{"formula": "rhombohedral Ti3WRu4", "sg": "R-3m", "xc": "PBEsol", "V/N [Å³/atom]": 14}
{"formula": "monoclinic ordered Ga0.5Al0.5BP2", "sg": "Cm", "case": "(010) slab, 3.5 Å thick layer", "xc": "PBEsol", "computed minimum direct band gap [eV]": 1.552}
{"formula": "V3Al", "sg": "Fm-3m", "xc": "PBEsol", "remark": "doubtful: the average over energy may be far from the value at the Fermi level itself, and can even change the other way", "D(E) averaged from about 0.4 eV below to about 0.4 eV above EF [states/eV per atom]": 1.151}
{"formula": "wolframite-type indium orthovanadate", "sg": "P2/c", "case": "cadmium substituting for vanadium, site fraction 1/4", "xc": "PBEsol+SOC", "remark": "doubtful: the moment doesn't fit the electron count, so bands are partly filled on this k-mesh", "M_tot per cell [μB]": 1.922, "maximum local spin moment [μB]": 0.300, "maximum absolute m_orb over all atomic sites [μB]": 0.017}
{"formula": "InGa2As2Sb", "sg": "I-4m2", "case": "Si substituting for Ga, 1 in 10", "xc": "AM05", "remark": "doubtful: it includes the strain energy of another functional's geometry", "substitution energy E_sub [eV]": 0.8}
{"formula": "Zr6Ti12O", "sg": "R-3m", "case": "(0001) surface, 9.6 Å film", "xc": "HSE06", "vacuum work function [eV]": 4.5}
{"formula": "CeIr2Ge2", "sg": "P4/nmm", "xc": "EV93", "D(E) averaged from about 0.2 eV below to about 0.2 eV above EF [states/eV per atom]": 0.828, "spin polarisation of the electronic states near the Fermi level [%]": 40.00, "maximum local spin moment [μB]": 0.549}
{"formula": "orthorhombic MnAl6", "sg": "Cmcm", "case": "antimony substituting for aluminum (site 1 of 3), site fraction 1/24", "xc": "HSE06", "D(E) averaged from about 0.4 eV below to about 0.4 eV above EF [states/eV per atom]": 0.198}
{"formula": "stannite-type copper zinc tin selenide", "xc": "M06-SX", "computed E_LUMO − E_HOMO [eV]": 0.902}
{"formula": "Ta3Pt4", "case": "(110) thin film, thickness of about 7 Å, with substitution of the outermost Ta by Ti", "xc": "EV93", "vacuum work function [eV]": 4.1}
{"formula": "monoclinic Ba3In2As3P", "sg": "Cm", "xc": "HSE06", "ΔEf [eV/atom]": -0.9}
{"formula": "monoclinic Sn3S4Se2", "sg": "C2/m", "case": "two-dimensional crystal, 1-layer", "xc": "rev-vdW-DF2", "conduction band minimum below the vacuum level [eV]": 5.4}
{"formula": "hexagonal BaYZn2Ge2", "sg": "P63/mmc", "xc": "r²SCAN+SOC", "D(E) averaged from about 0.4 eV below to about 0.4 eV above EF [states/eV per atom]": 0.478}
{"formula": "orthorhombic BaYAgSe3", "sg": "Cmcm", "xc": "r2SCAN", "computed E_gap [eV]": 1.7}
{"formula": "trigonal CdSb2", "sg": "P-3m1", "case": "(0001) slab, 21.9 Å thick layer", "xc": "vdW-DF3-opt1", "D(E) averaged from about 0.2 eV below to about 0.2 eV above EF [states/eV per atom]": 0.600}
{"formula": "GeAs2Te4", "sg": "R-3m", "case": "Lu substituting for Te (3-fold site), 1 in 16", "xc": "r²SCAN+rVV10", "a [Å]": 4.080, "unit cell dimension c [Å]": 39.91, "average distance from the dopant site to its 3 nearest neighbors [Å]": 2.979, "ΔV_atom/V_atom [%]": -1.294}
{"formula": "Co2GaGe", "sg": "Fm-3m", "case": "(110) surface, 4.0 Å film", "xc": "HSE12s", "remark": "doubtful", "total magnetic moment per atom [μB/atom]": 0.9}
{"formula": "orthorhombic ordered In0.75Ga0.25As0.75Sb0.25", "sg": "Amm2", "case": "neutral indium vacancy (next to 4 As), 32-atom host supercell", "xc": "vdW-DF3-opt2", "computed E_LUMO − E_HOMO [eV]": 0.000}
{"formula": "monoclinic TaMoSe4", "sg": "Pm", "case": "two-dimensional crystal, N = 3 layers", "xc": "HSE06+D3(BJ)", "computed E_gap [eV]": 0.0}
{"formula": "monoclinic ordered Cd0.8Zn0.2S0.2Te0.8", "sg": "Cm", "case": "neutral tellurium vacancy (site 2 of 4), 30-atom cell, chemical potentials of the pure elements", "xc": "HSE06", "remark": "doubtful: it includes the strain energy of another functional's geometry", "defect formation enthalpy ΔHf [eV]": 2.6}
{"formula": "orthorhombic ordered LaP0.8As0.2", "sg": "Immm", "case": "(001) slab, 10.6 Å thick layer", "xc": "r2SCAN", "computed E_gap [eV]": 0.0}
{"formula": "triclinic ordered In0.5Al0.5As0.125P0.625Sb0.25", "sg": "P1", "xc": "SevenNet-l3i5+D3(BJ) (machine-learned potential)", "B0 [GPa]": 63}
{"formula": "rhombohedral ordered InP0.25As0.75", "sg": "R-3m", "case": "(11-20) slab, 9.9 Å thick layer", "xc": "HSE06", "remark": "doubtful: it includes the strain energy of another functional's geometry", "γ_surf [J/m²]": 0.5}
{"formula": "trigonal Zr4Sn2CN", "sg": "P-3m1", "xc": "PBEsol", "B0 [GPa]": 146}
{"formula": "tetragonal Ti4Rh5Al", "sg": "P4/mmm", "case": "(110) slab, 8.2 Å thick layer", "xc": "LDA", "remark": "doubtful: it includes the strain energy of another functional's geometry", "γ_surf [J/m²]": 2.4}
{"formula": "monoclinic IrNiCu2Ag3", "sg": "Cm", "xc": "MACE-MPA-0 (machine-learned potential)", "V/N [Å³/atom]": 15}
{"formula": "orthorhombic ordered In0.5Ga0.5As0.5Sb0.5", "sg": "P2221", "case": "(110) slab, 4.3 Å thick layer", "xc": "r²SCAN+rVV10+SOC", "remark": "doubtful: it includes the strain energy of another functional's geometry", "γ_surf [J/m²]": 0.5}
{"formula": "trigonal NbWTe4", "sg": "P-3m1", "case": "neutral tellurium vacancy (site 4 of 4), 48-atom cell, chemical potentials of the pure elements", "xc": "r²SCAN+rVV10", "defect formation enthalpy ΔHf [eV]": 1.9}
{"formula": "trigonal SrAgIn", "sg": "P31m", "case": "palladium substituting for silver (next to 3 In and 6 Sr), site fraction 1/9", "xc": "r2SCAN", "substitution energy E_sub [eV]": -0.8}
{"formula": "GaAl5As2Sb4", "sg": "P3m1", "case": "Mg substituting for Ga, 1 in 4", "xc": "PBEsol", "remark": "doubtful: the moment doesn't fit the electron count, so bands are partly filled on this k-mesh", "M_tot per cell [μB]": 0.555, "maximum local spin moment [μB]": 0.055}
{"formula": "monoclinic Pb2As3O6Br", "sg": "P21/m", "case": "chlorine substituting for bromine, site fraction 1/4", "xc": "HSE06", "substitution energy E_sub [eV]": -0.2}
{"formula": "tetragonal ScVAu4", "sg": "P4/mmm", "case": "(101) slab, 12.8 Å thick layer", "xc": "HSE06", "vacuum work function [eV]": 4.6}